Calculated properties

PET-OMAD-S (machine-learned potential) predicts that ZrSnS$_3$ in Pnma, No. 62 has a heat of formation of -1.16 eV per atom.
rVV10 gives Mo2SSe2Te in C2/m (remark: without LO-TO splitting) a highest phonon wavenumber at q = 0 (without LO–TO splitting) of 377 cm⁻¹.
MACE-MPA-0 (machine-learned potential) predicts that the (110) facet of PdRhSc$_2$ in P4/mmm, No. 123 (9.0 Å thick film) has a surface energy per unit area of 1.22 J m⁻².
DFT (LDA) predicts that CaSr$_5$O$_6$ in C2/m, No. 12 has a theoretical direct band gap of 3.227 eV.
SCAN+rVV10 gives the (11$\bar{2}$0) facet of ordered HfAs$_{0.5}$P$_{0.5}$ in P6$_3$/mmc, No. 194 (9.2 Å thick film) a workfunction of 4.01 eV.
DFT-PBEsol gives Na$_5$HCl$_2$F$_2$ in C2/m, No. 12 a heat of formation of -1.80 eV per atom.
DFT-HSE06 predicts that a neutral Ni-on-Al antisite defect (next to 6 Al, 2 Co, 2 Ir and 4 Ni) in Al$_6$Ni$_4$CoIr in I4mm, No. 107 (24-atom host supercell) has a D(E) averaged from about 0.4 eV below to about 0.4 eV above E$_F$ of 0.372 states/eV per atom.
DFT-HSE06 predicts that a neutral Rh vacancy (4-fold site) in AgRh5Se8 in I-4m2 (28-atom cell) has a D(E) averaged from about 0.4 eV below to about 0.4 eV above E$_F$ of 0.387 states/eV per atom.
HSEsol gives AlAg$_5$ in P$\bar{6}$2m, No. 189 a D(E) averaged from about 0.2 eV below to about 0.2 eV above E$_F$ of 0.218 states/eV per atom.
DFT-r2SCAN predicts that a neutral N interstitial in Mo$_2$WTaN$_4$ in C2, No. 5 (24-atom supercell, referenced to the pure elements) has a formation energy E$_f$ of 2.77 eV.
MS-PBEl predicts that a neutral In vacancy defect in InIr$_4$Ti$_3$ in P4/mmm, No. 123 (32-atom supercell, referenced to the pure elements) (remark: doubtful: it includes the strain energy of another functional's geometry) has a formation energy E$_f$ of 2.04 eV.
MACE-MPA-0 (machine-learned potential) predicts that Ga$_4$BNP$_4$ in Cm, No. 8 has a lowest zone-center optical phonon frequency (negative if imaginary) of 85.06 cm⁻¹.
DFT-r2SCAN predicts that the (110) facet of MnMgF$_4$ in C2/c, No. 15 (9.2 Å thick film) has a maximum site-projected spin moment of 4.448 Bohr magnetons.
MVS predicts that Ir on the Si site in tetragonal SiS$_2$ (1 of 8 replaced) has a net spin magnetisation per cell of 1 Bohr magnetons and a maximum site-projected spin moment of 0.609 Bohr magnetons.
DFT-r2SCAN predicts that a neutral Na vacancy (site 1 of 2) in Na2YInI6 in R3 (30-atom cell) has a net spin magnetisation per cell of 1 Bohr magnetons and a maximum site-projected spin moment of 0.316 Bohr magnetons.
OFR2 predicts that ordered NiSi$_{0.125}$Ge$_{0.875}$ in R3, No. 146 (remark: doubtful: it includes the strain energy of another functional's geometry) has a heat of formation of -0.15 eV per atom.
DFT-HSE06 gives Cd$_3$PbSeS$_3$ in Cm, No. 8 a bulk modulus K of 34 GPa.
MACE-MPA-0 (machine-learned potential) predicts that Al$_2$SiS in I$\bar{4}$2d, No. 122 has a heat of formation of -0.37 eV per atom.
DFT-PBEsol predicts that the (100) facet of Cu$_2$CoZr in I4/mmm, No. 139 (3.6 Å thick film) has an avg. NN distance r$_{NN}$ of 2.390 Å, an extent of the slab's atomic coordinates along the surface normal of 2.296 Å and a minimum nearest-neighbour distance of 2.379 Å.
DFT (LDA) gives a neutral Rh-on-Zn antisite (next to 4 Cu, 2 Rh and 6 Zn) in RhCu2Zn5 in C2/m (32-atom cell) a D(E) averaged from about 0.4 eV below to about 0.4 eV above E$_F$ of 0.313 states/eV per atom.
DFT-HSE06 predicts that the (101) surface of TaPd in P4/mmm (11.5 Å film) has a D(E) averaged from about 0.2 eV below to about 0.2 eV above E$_F$ of 0.772 states/eV per atom.
mTASK predicts that the (010) facet of ZnCdMgTe$_3$ in Imm2, No. 44 (11.2 Å thick film) has an ionisation energy of 5.65 eV.
GFN1-xTB (tight binding) gives InAl$_5$As$_6$ in P31m, No. 157 an isotropic shear modulus μ (Hill approximation) of 20.80 GPa, an E$_{Hill}$ of 56.47 GPa, an energy of mixing ΔE$_{mix}$ (reference states: InAs and AlAs, both in space group P63mc) of -151.4 meV atom⁻¹, a VRH Poisson's ratio of 0.358, an empirically predicted hardness H$_V$ of 3.140 GPa and an aggregate compressional wave velocity V$_P$ of 4.648 km/s.
r²SCAN+SOC predicts that ZnAu$_2$Sc in Fm$\bar{3}$m, No. 225 has a D(E) averaged from about 0.4 eV below to about 0.4 eV above E$_F$ of 0.441 states/eV per atom.